Computed values

formula, space group, system, theory, remark, result
θ-Al2O3, -, "substitutional Ga impurity at the Al site paired with a substitutional Mg impurity at the Al site, charge +1, spin 1, on the Al site with 4 O at a mean 1.77 Å and the Al site with 6 O at a mean 1.93 Å, about C1 symmetry, nucleus: O with 3 Al at 1.77 to 1.87 Å, 5.03 Å from the atom with the most spin", PBEsol on HSE06 geometries, -, isotropic ¹⁷O hyperfine coupling a -3.67 MHz; axial ¹⁷O hyperfine coupling b (A∥ = a + 2b) -6.04 MHz; quadrupole coupling eQVzz/h of ¹⁷O 2.93 MHz; net spin on the atom (in its Voronoi cell) 0.076 electrons
bare (010) facet of the β polymorph of Ga2O3, -, "ordered monolayer of the amine C18H39N (R-NH2 → RNH2*, R = octadecyl), molecules packed at 2.91 per nm², 2 to a cell", rev-vdW-DF2, this kind of calculation missed its lab check; includes a rearrangement of the surface, "monolayer thickness (from the uncoated surface's top atom to the molecules', not counting H) 14.1 Å"
third saddle point in the aqueous-phase reaction of F⁻ with the Si-Ge bond of Si(OH)3-Ge(GeH3)3 (SiGe cluster model), -, "3 further explicit waters, etchant at 1 mol/L, associative path; at this point: H transfer", B3LYP-D4/C-PCM, -, Si-Ge distance (bond to the leaving group) 4.023 Å; magnitude of the imaginary frequency 1306 cm-1
amorphous Ga-Zn oxide (Ga:Zn = 5:1), -, "Zn atom (with a share of the trapped electrons; neighbours O at 2.02, 2.02 and 2.03 Å; nearest metal Ga at 2.43 Å; 2.66 Å from the defect) at interstitial H (charge -1; as a hydroxyl; nearest metals Ga at 2.3 Å, Ga at 2.4 Å, Ga at 2.6 Å, Zn at 2.7 Å and Ga at 3.1 Å)", r2SCAN ΔSCF, "not checked against measurements; a learned potential made the glass; metals trap two of the electrons; without the cell's charged background, about 0.2 eV higher per unit of positive charge", core-level Zn 2p binding-energy shift (relative to its element's mean in the defect-free film) -0.32 eV
Si3N4 layer on the (111) surface of silicon, -, Si atom (bonded to 2 N at 1.76 to 1.79 Å and 2 Si at 2.32 to 2.52 Å; 1.1 Å from the defect's centre; 2.4 Å into the amorphous Si3N4 from the interface) at an N vacancy (charge -1; 2.2 Å into the amorphous Si3N4 from the interface) in a stack, PBEsol ΔSCF on HSE06 geometries, atoms' shifts narrowly missed their lab check; one small model of the interface; the frozen core made Si's shifts 12% too large in test molecules, core-level Si 2p binding-energy shift (relative to the same atom without the defect) -1.16 eV; initial-state part of the Si 2p shift (relative to the same atom without the defect) -0.58 eV; final-state (screening) part of the Si 2p shift (relative to the same atom without the defect) -0.58 eV
hexagonal La2O3, "P-3m1, #164", "substitutional Hf impurity at the La site paired with a substitutional Y impurity at the La site, charge 0, spin 1/2, about C1 symmetry, nucleus: La with 7 O at 2.34 to 2.67 Å, 6.59 Å from the atom with the most spin", DD-PBE0 on HSE06 geometries, the isotropic part lacks core polarization, isotropic ¹³⁹La hyperfine coupling a 19.3 MHz; axial ¹³⁹La hyperfine coupling b (A∥ = a + 2b) -0.46 MHz
"indium gallium oxide (amorphous, 2 In per 1 Ga)", -, metal atom (of those within 4 Å) whose 1s level changes most at an O vacancy (charge +2), r²SCAN, such values missed their lab check; a learned potential made the glass; some sites aren't minima in HSE06; some sites include a lasting rearrangement of the glass, size of the quadrupole coupling C_Q of ⁷¹Ga (mean over 14 sites where that is Ga) 21.6 MHz; size of the quadrupole coupling C_Q of ⁷¹Ga (lowest of 14 sites where that is Ga) 9.0 MHz; size of the quadrupole coupling C_Q of ⁷¹Ga (highest of 14 sites where that is Ga) 33.2 MHz; scatter (1σ) of the size of the quadrupole coupling C_Q of ⁷¹Ga (over 14 sites where that is Ga) 7.3 MHz
Cl-exchanged Ge(100)-(2×1):H (one H per dimer atom) with 3.1 H per nm² converted to Cl, -, A = 1.28 nm² per surface cell, r2SCAN+rVV10, from a provisional projection, mean ICOHP of the intact back bonds to Ge before the modification (surface Ge bonded to 1 Cl of the added atoms) -5.08 eV; mean ICOHP of the intact back bonds to Ge after the modification (surface Ge bonded to 1 Cl of the added atoms) -5.04 eV
"layered hexagonal GaN co-doped with 16.7 cat% Ca and 16.7 cat% Sn, held flat", -, "fully relaxed, single Ga32Ca8Sn8N48 SQS", r2SCAN+rVV10, the same calculation in HSE06 missed its lab check, theoretical band gap (counting any defect levels) 0.8 eV
single platinum atom adsorbed on a suspended GaS monolayer, -, -, rev-vdW-DF2, not checked against measurements, formation energy when neutral (from fcc Pt) 2.15 eV
"thermal ALD of RhAl on Al/Rh-terminated RhAl(110) from RhCp(CO)2, then Al(CH3)3", -, "doses: 10 Pa for 2 s then 100 Pa for 10 s, with 5 s purges", a mean-field microkinetic model on r2SCAN+rVV10//rev-vdW-DF2 (worse than guessing on published processes), "this model missed its lab check; the model has no sink for the precursor's carbon, so any that stays limits growth; no growth of RhAl, with solid C favoured; that may be false, as this functional puts deposition too far uphill; not yet steady", net Rh growth per cycle (200 °C) 0.0062 atoms/nm²
amorphous In-Zn oxide (In:Zn = 1:3), -, "O atom (bonded to 4 Zn; 3.40 Å from the defect) at an O vacancy (charge 0; the missing O was bonded to 2 In and 2 Zn; nearest metals Zn at 1.8 Å, In at 2.2 Å, In at 2.2 Å, Zn at 2.4 Å and Zn at 3.1 Å)", r²SCAN, not checked against measurements; a learned potential made the glass; it may ionize in a larger cell; with the core hole its sign may differ, initial-state O 1s binding-energy shift (relative to its element's mean in the defect-free film) 0.07 eV; initial-state O 1s binding-energy shift (relative to the same atom without the defect) -0.01 eV
4H-SiC, -, "substitutional Sc impurity at the Si site paired with a Si-on-C antisite defect, 4H polytype, charge 0, spin 1/2, on the quasi-cubic site of C and the quasi-cubic site of Si, about C3v symmetry, nucleus: C with 4 Si at 1.87 to 1.90 Å, 3.22 Å from the atom with the most spin, mean of 3 alike", PBEsol on HSE06 geometries, -, isotropic ¹³C hyperfine coupling a 10.2 MHz; axial ¹³C hyperfine coupling b (A∥ = a + 2b) 3.48 MHz; net spin on the atom (in its Voronoi cell) 0.034 electrons
stibnite Sb2S3, "Pnma, #62", "substitutional Ru impurity at the Sb site, Wyckoff 4c, CN = 5 (S), d_avg = 2.70 Å", r2SCAN+rVV10, this charge state isn't settled, "distance from the Ru atom to its nearest neighbour, S (charge -1) 2.25 Å; displacement of the Ru atom from the lattice site (charge -1) 0.30 Å; distance from the Ru atom to its nearest neighbour, S (charge -3) 2.35 Å; displacement of the Ru atom from the lattice site (charge -3) 0.35 Å"
"*CH3CH2I → *CH3CHI + *H on N(CH3)2*-precovered Mo(110), 4.5 N(CH3)2* nm⁻²", -, lateral cell area: 1.12 nm², optB88-vdW//rev-vdW-DF2, "the same calculation in rev-vdW-DF2 missed its lab check on clean surfaces' barriers; the layer rearranges into a higher form than its reference, and a lower one may exist; a reactant or product has no intact minimum; further bonds break past the saddle", energy of the transition state relative to the gas-phase reactant 1.31 eV
"gallium zinc oxide (amorphous, 1 Ga per 2 Zn)", -, "O atom (neighbours Ga at 1.87 Å (which has 4 O), Ga at 1.88 Å (4 O), Ga at 1.91 Å (4 O)), pristine, quenched model 3, 1 eV broadening, energies calibrated against the measured ZnO peak", r2SCAN with a full core hole, not checked against measurements; a learned potential made the glass, peak cross-section of the O K-edge absorption (1st of 2 peaks) 1.42 Mb; peak cross-section of the O K-edge absorption (2nd of 2 peaks) 0.33 Mb
interstitial hydrogen in amorphous indium gallium zinc oxide (In:Ga:Zn = 1:1:4), -, "Δμ = 0 relative to ½H2, E_F = CBM, sample 5 with 156 atoms", HSE06 (relaxed in HSE06), "a learned potential made the glass; the activation energy is too high, to judge by measurements", lowest formation energy plus long-range migration barrier (charge +1) 0.39 eV
antimonselite (Sb2Se3), -, "substitutional Cl impurity at the Se site, Wyckoff 4c, CN = 3 (Sb), d_avg = 2.76 Å", r2SCAN+rVV10 with HSE06 band edges, a lower state may be missing; this method missed its lab check, highest stable charge 1 e; lowest stable charge -1 e
Cu(hfac)2 adsorbed on Al/Cu-terminated θ-CuAl2(101), -, hfac: hexafluoroacetylacetonate, rev-vdW-DF2, "a bond is so stretched that an adsorbate may be little more than its pieces; some starts fell apart, so it may be short-lived", zero-point energy change on adsorption -0.08 eV; net Bader charge on the adsorbate -3.04 e; work function change on adsorption (one adsorbate per 1.88 nm²) 0.26 eV; highest harmonic wavenumber of the adsorbate 3144 cm-1
"In-Ga-Zn oxide (amorphous, 2:3:1 metal atomic ratio)", -, "O atom (bonded to 3 In and 1 Ga; to 2 In and 1 Ga without the defect; 2.63 Å from the defect) at an O vacancy holding one H (charge +1; as H on metal; the missing O was bonded to 1 In, 2 Ga and 1 Zn; nearest metals Ga at 1.8 Å, Zn at 2.2 Å, In at 2.4 Å, Ga at 3.1 Å and Zn at 3.5 Å)", LAK on r2SCAN geometries, such values missed their lab check; a learned potential made the glass; includes a lasting rearrangement of the glass, quadrupole coupling C_Q of ¹⁷O -4.02 MHz
Ag_1 on clean RuAl(110), -, -, transition-state theory on rev-vdW-DF2, the same calculation in r2SCAN+rVV10 missed its lab check on barriers, rate per path of hopping in the easiest direction (25 °C) 8e+07 s⁻¹; rate per path of hopping in the easiest direction (100 °C) 5e+08 s⁻¹; rate per path of hopping in the easiest direction (250 °C) 4e+09 s⁻¹; rate per path of hopping in the easiest direction (400 °C) 1.3e+10 s⁻¹
InP, "F-43m, #216", "ordered alloy with B substituting for 1 of 8 In atoms, charge-neutral In7BP8 cell with F-43m symmetry, sheared on the (111) plane in the [11-2] direction, remaining stresses relaxed to zero", RPBE, -, true shear stress (at 21% shear strain) 3.58 GPa; true shear stress (at 24.5% shear strain) 3.81 GPa; true shear stress (at 26.2% shear strain) 3.86 GPa
perovskite cell of 8 BaTiO3 units with co-substitution of 1 Ba by La and 1 Ti by Ga, -, "one quasi-random atomic arrangement, vanishing stress tensor, symmetry R3m, pseudo-cubic axes a, b, c from shortest to longest", r2SCAN+rVV10, "not checked against measurements; the cell is polar, so this may be a frozen ferroelectric's response; includes local shifts around the defects", ionic polarization from formal charges 16.4 μC/cm²
"Cl in place of Cu at a Σ5 symmetric tilt grain boundary in FCC Cu (boundary plane (310), tilt axis [001])", -, "GB area per Cl atom 0.20 nm², pulled perpendicular to the GB at 0 K with Poisson contraction suppressed, GBs spaced 12 Å apart in a 40-site bicrystal of minimum transverse size 3.6 Å", r²SCAN, "not checked against measurements; a rearranged structure's, as its atoms slid first; usually a few % past an instability", ideal tensile strength (the highest normal stress) 8.7 GPa
amorphous InGaZnO4, -, "O atom (bonded to 2 In and 1 Ga; 3.34 Å from the defect) at an O vacancy with one H 3.4 Å away (charge -1; as H on metal; the missing O was bonded to 3 In and 1 Ga; the metals nearest to the vacant site are Ga at 1.5 Å, Zn at 1.9 Å, Ga at 2.2 Å, Zn at 3.2 Å and Ga at 3.3 Å)", r²SCAN, "not checked against measurements; a learned potential made the glass; metals trap two of the electrons, and in HSE06 such forms are almost never as stable as charge +1; without the cell's charged background, about 0.2 eV higher per unit of positive charge; with the core hole its sign may differ", initial-state O 1s binding-energy shift (relative to its element's mean in the defect-free film) -0.01 eV; initial-state O 1s binding-energy shift (relative to the same atom without the defect) -0.18 eV
clean Ru(0001), -, "O atom (bonded to H and C, and to Ru of the surface; donating an H bond to O) of intact adsorbed 2,2,6,6-tetramethyl-3,5-heptanedione (enol), areal coverage of 0.63 per square nanometer", r2SCAN ΔSCF on r2SCAN+rVV10 geometries, "its lab check passed, but had no case like this", "core-level O 1s binding energy (from the Fermi level, calibrated to one measured line) 531.98 eV"
ferroelectric o-phase (Pca21) Hf0.5Zr0.5O2 (111) layer between two grounded Ru (0001) contacts, -, "6 cation planes thick, ordered alloy, hcp Ru strained to fit the film, abrupt single-domain model, polarization counted from cubic fluorite, with Nb in place of the metal of the electrode's first plane at its top interface, polarized away from the top interface, at the interface that the polarization points toward", r2SCAN+rVV10, not checked against measurements, areal density of contacts from the film's O to the electrode's Ru 6.6 per nm²; shortest length of contacts from the film's O to the electrode's Ru 2.03 Å; mean length of contacts from the film's O to the electrode's Ru 2.09 Å; areal density of contacts from the film's Zr to the electrode's Ru 17.7 per nm²; shortest length of contacts from the film's Zr to the electrode's Ru 2.92 Å; mean length of contacts from the film's Zr to the electrode's Ru 3.37 Å
"Ti-substituted GaN (P63mc, Ga-site dopant fraction 6.25%, dopant concentration 2.7×10²¹ cm⁻³)", -, "periodic neutral doping, host r2SCAN lattice, single mirror plane at the site, without spin-orbit coupling", LAK on r2SCAN geometries, "not checked against measurements; another form is close in energy, and other methods may prefer it; dopant states pin the Fermi level, so the carrier count is an estimate", mean energy of the second-lowest majority-spin Ti d level in the conduction band (above the valence band edge) 4.65 eV; bottom of the second-lowest majority-spin Ti d level in the conduction band (above the valence band edge) 3.80 eV; top of the second-lowest majority-spin Ti d level in the conduction band (above the valence band edge) 5.97 eV; filling of the second-lowest majority-spin Ti d level in the conduction band 0.0 %; share on Ti of the second-lowest majority-spin Ti d level in the conduction band 65 %
clean bixbyite Y2O3(111) surface, -, "Si atom (in C3H9Si; bonded to 3 C, and to O of the surface) of reacted SiMe3Cl (split into C3H9Si (on O and Y) and Cl (on Y)), areal coverage of 0.52 per square nanometer", PBEsol ΔSCF on r2SCAN+rVV10 geometries, not checked against measurements; other products may be lower, core-level Si 2p3/2 binding-energy shift (relative to Si bonded to 3 C and Cl in gaseous SiMe3Cl) -1.23 eV
bond scission of adsorbed CH3N(C)CH2CH(CH3)O that gives CH3N(C)CH2C(CH3)O* and H* on nickel (111), -, -, harmonic transition-state theory on optB88-vdW//rev-vdW-DF2, the same calculation in rev-vdW-DF2 missed its lab check on barriers, "log10 of the forward rate constant in s⁻¹ (200 °C) 3.3; log10 of the forward rate constant in s⁻¹ (300 °C) 5.2; log10 of the forward rate constant in s⁻¹ (400 °C) 6.5; log10 of the backward rate constant in s⁻¹ (300 °C, per site at unit coverages) 7.3"
cubic-derived (Fm-3m) HfO2 (111) film with 5 layers of metal ions and vacuum on both sides, -, HF uptake: 1 per 44 Å² per face, r2SCAN+rVV10, "not checked against measurements; the film left that phase as it relaxed, and what it became depends on the search; sensitive to the arrangement of H; the k-mesh can miss a band edge", ionisation energy (mean of both faces) 7.67 eV; electron affinity (mean of both faces) 2.76 eV; theoretical band gap (counting any surface states) 4.9 eV
tetragonal (P42/nmc) HfO2 with La on 6.25% of the cation sites and Ta on 6.25% of the cation sites, -, "clamped to the polar phase's (001) plane at 0% biaxial strain, in its own lowest orientation, one quasi-random Hf28La2Ta2O64 cell", HSE06 on r2SCAN+rVV10 geometries, "the same calculation in r2SCAN+rVV10 missed its lab check; the tetragonal cell is distorted, and is tetragonal only on average", energy relative to the polar Pca21 film 36.5 meV per formula unit